r2SCAN+rVV10 gives KTiF3 (Pm-3m) a net moment of 0.0 μB per atom.

DFT-r2SCAN gives CuAu-ordered CuGaS2 (P-4m2) a net moment of 0.0 μB per atom.

r2SCAN+rVV10 gives Cu2SnBr2F4 (I4/mmm) a net moment of 0.0 μB per atom.

DFT-r2SCAN predicts that CsSnI3 (C2/m) has a net moment of 0.0 μB per atom.